Calculated properties

aqueous reaction Si(NH2)2F-NHSiH3 + OH⁻ (Si–N scission, SiN_x cluster model), 1 further explicit water, etchant at 1 mol/L, associative path
functional: PBE0-D3(BJ)/SMD//B3LYP-D4
remark: this method missed its lab check; with so few waters the separated reactants lie too high, so the etchant seems too reactive; ωB97M-V's Si-N barriers are far below those from measured etch rates
ΔG‡ at 25 °C (maximum rise in G from the reactants or any prior minimum): 42.8 kJ/mol
log₁₀(k_TST/s⁻¹) per bond (25 °C, [etchant] = 1 M): 5.3

Si-N bond breaking by acid hydrolysis (H3O⁺, aqueous) in the Si(OH)3-NHCH3 cluster model of SiCN, 1 M etchant, 3 more waters treated explicitly, associative channel, distinct from the lowest-lying path found
functional: DLPNO-CCSD(T)/CBS//B3LYP-D4 plus ωB97M-V/SMD solvation
remark: this method missed its lab check; ωB97M-V's Si-N barriers are far below those from measured etch rates
ΔG‡ at 25 °C (maximum rise in G from the reactants or any prior minimum): 44.0 kJ/mol

Ge–O bond cleavage in GeCl3-OGeH3 (a cluster model of GeO2) by F⁻ in aqueous solution, microsolvated by 3 extra waters, 1 mol/L etchant, associative route
functional: r²SCAN-D4/SMD//B3LYP-D4
remark: this method missed its lab check; rough, as its top isn't a saddle
ΔG‡ at 25 °C (maximum rise in G from the reactants or any prior minimum): 40.4 kJ/mol
log₁₀(k_TST/s⁻¹) per bond (25 °C, [etchant] = 1 M): 5.7

the aqueous cleavage of the Si-Ge bond of Si(GeH3)(OH)2-GeH3 (a cluster model of SiGe) by HF2⁻, no further explicit waters, etchant at 1 mol/L, associative path
functional: LC-ωPBE-D3(BJ)/SMD//B3LYP-D4
remark: this method missed its lab check; with so few waters the separated reactants lie too high, so the etchant seems too reactive; ωB97M-V's barriers for Ge and SiGe are far above those from measured etch rates
ΔG‡ at 25 °C (maximum rise in G from the reactants or any prior minimum): 43.6 kJ/mol
log₁₀(k_TST/s⁻¹) per bond (25 °C, [etchant] = 1 M): 5.2

reaction of HF with SiH2(GeH3)–GeH3 (model compound for SiGe) that cleaves the Si–Ge linkage in aqueous solution, microsolvated by 3 extra waters, 1 mol/L etchant, associative route
functional: PBE0-D3(BJ)/SMD//B3LYP-D4
remark: this method missed its lab check; ωB97M-V's barriers for Ge and SiGe are far above those from measured etch rates
ΔG‡ at 25 °C (maximum rise in G from the reactants or any prior minimum): 94.5 kJ/mol
log₁₀(k_TST/s⁻¹) per bond (25 °C, [etchant] = 1 M): -3.8

aqueous reaction Si(NHSiH3)2(OH)-NHSiH3 + H2PO4⁻ (Si–N scission, SiN_x cluster model), microsolvated by 3 extra waters, 1 mol/L etchant, associative route
functional: r²SCAN-D4/SMD//B3LYP-D4
remark: this method missed its lab check; ωB97M-V's Si-N barriers are far below those from measured etch rates
ΔG‡ at 25 °C (maximum rise in G from the reactants or any prior minimum): 45.9 kJ/mol
log₁₀(k_TST/s⁻¹) per bond (25 °C, [etchant] = 1 M): 4.8

aqueous-phase reaction of the HF2⁻ anion with the cyclic silicon nitride cluster Si(OH)2NH(SiH2NH)2 that breaks the Si–N bond of Si(OH)2-NH, microsolvated by 3 extra waters, 1 mol/L etchant, associative route
functional: r²SCAN-D4/SMD//B3LYP-D4
remark: this method missed its lab check; ωB97M-V's Si-N barriers are far below those from measured etch rates
ΔG‡ at 25 °C (maximum rise in G from the reactants or any prior minimum): 51.3 kJ/mol
log₁₀(k_TST/s⁻¹) per bond (25 °C, [etchant] = 1 M): 3.8

reaction of HF with Zr(OH)2F–OZr(OH)3 (model compound for ZrO2) that cleaves the Zr–O linkage in aqueous solution, 3 further explicit waters, etchant at 1 mol/L, a second alternative to the lowest path found, a path on which the metal first binds the new group
functional: LC-ωPBE-D3(BJ)/SMD//B3LYP-D4
remark: this method missed its lab check; the metal has fewer neighbors than in many solids, so may react far more easily than its film; the metal may hold too few waters; ωB97M-V's barriers on metals are below measured ones; forms with a further bridge, which can be much lower, were left out
ΔG‡ at 25 °C (maximum rise in G from the reactants or any prior minimum): 49.6 kJ/mol

breaking of the Si-C bond by H2O attack on SiF3-CH3 (a molecular model of low-k organosilicate) in aqueous media, no further explicit waters, etchant at 1 mol/L, direct path with no adduct
functional: r²SCAN-D4/SMD//B3LYP-D4
remark: this method missed its lab check
ΔG‡ at 25 °C (maximum rise in G from the reactants or any prior minimum): 179.0 kJ/mol
log10 of the per-bond transition state theory rate in s⁻¹ at 25 °C in pure H2O: -18.6

the aqueous cleavage of the Si-H bond of Si-H on the dimer of a nine-atom cage cut from Si(100) and capped with H (a cluster model of silicon) by F⁻, 3 further explicit waters, etchant at 1 mol/L, associative path
functional: ωB97M-V/SMD//B3LYP-D4
remark: this method missed its lab check; B3LYP-D4 and ωB97M-V disagree, so the saddle may be misplaced; a lower path may exist
ΔG‡ at 25 °C (maximum rise in G from the reactants or any prior minimum): 146.6 kJ/mol
log₁₀(k_TST/s⁻¹) per bond (25 °C, [etchant] = 1 M): -12.9
Eyring log(k2/M⁻¹ s⁻¹) per bond at 25 °C and infinite dilution: -12.9

Si–N bond cleavage by HF together with H3O⁺ in the silicon nitride cluster model Si(NHSiH3)(NH2)2-NHSiH3 in aqueous solution, 3 additional explicit water molecules, 1 M preassociated etchant, associative pathway
functional: ωB97M-V/SMD//B3LYP-D4
remark: this method missed its lab check; probably overstates the barrier, as another protonated group would leave first; ωB97M-V's Si-N barriers are far below those from measured etch rates
ΔG‡ at 25 °C (maximum rise in G from the reactants or any prior minimum): 54.4 kJ/mol
log10(k_Eyring/s⁻¹) per bond at 25 °C with 1 mol/L pre-associated etchant: 3.3

aqueous cleavage of the Si-N bond of Si(SiH3)(NH2)2-NHSiH3 (a cluster model of silicon-rich nitride) by F⁻, microsolvated by 3 extra waters, 1 mol/L etchant, associative route
functional: PBE0-D3(BJ)/SMD//B3LYP-D4
remark: this method missed its lab check; the vibrations don't confirm a saddle; ωB97M-V's Si-N barriers are far below those from measured etch rates
ΔG‡ at 25 °C (maximum rise in G from the reactants or any prior minimum): 79.3 kJ/mol
log₁₀(k_TST/s⁻¹) per bond (25 °C, [etchant] = 1 M): -1.1

the aqueous cleavage of the Si-O bond of Si(OSiH3)3-OH (a cluster model of SiO2) by HF with H3O⁺, 3 further explicit waters, etchant at 1 mol/L, its parts already together, an alternative to the lowest path found, associative path
functional: DLPNO-CCSD(T)/CBS//B3LYP-D4 plus ωB97M-V/SMD solvation
remark: this method missed its lab check
ΔG‡ at 25 °C (maximum rise in G from the reactants or any prior minimum): 86.5 kJ/mol

cleavage of the Si–O bond by H2O2 (O–O bond retained) in water for the Si(OH)2F-OSi(OH)3 cluster model of SiO2, microsolvated by 3 extra waters, 1 mol/L etchant, associative route
functional: ωB97M-V/SMD//B3LYP-D4
remark: this method missed its lab check
ΔG‡ at 25 °C (maximum rise in G from the reactants or any prior minimum): 75.7 kJ/mol
log₁₀(k_TST/s⁻¹) per bond (25 °C, [etchant] = 1 M): -0.5
Eyring log(k2/M⁻¹ s⁻¹) per bond at 25 °C and infinite dilution: -0.5

the aqueous oxidation of the Si-H bond of SiH2(SiH3)-H (a cluster model of silicon) by peracetic acid, 3 further explicit waters, etchant at 1 mol/L, an alternative to the lowest path found, one-step oxidation
functional: DLPNO-CCSD(T)/CBS//B3LYP-D4 plus ωB97M-V/SMD solvation
remark: this method missed its lab check
ΔG‡ at 25 °C (maximum rise in G from the reactants or any prior minimum): 129.7 kJ/mol

the aqueous cleavage of the Si-N bond of Si(OH)3-NHBH2 (a cluster model of SiBN) by H3PO4, 3 further explicit waters, etchant at 1 mol/L, an alternative to the lowest path found, associative path
functional: LC-ωPBE-D3(BJ)/SMD//B3LYP-D4
remark: this method missed its lab check; ωB97M-V's Si-N barriers are far below those from measured etch rates
ΔG‡ at 25 °C (maximum rise in G from the reactants or any prior minimum): 100.2 kJ/mol